First-principles data

Crystal & Case & Method & Remark & Co 2p3/2 BE (vs. EF, one-point calibration to experiment) [eV] \\
\hline
clean (0001) surface of cobalt & surface Co atom (bonded to 9 Co, and to In of the adsorbate; level with the adsorbate-free surface's top heavy atom; one of 2 alike) beside reacted InCl3 (split into In (on Co) and 3 × Cl (on Co)), coverage 1.19 × 10¹⁴ cm⁻² & RPBE ΔSCF on r2SCAN+rVV10 geometries & its lab check passed, but had no case like this; its calibration, in a metal, may not carry over; other products may be lower; about the mean of a spin-split line & 778.18 \\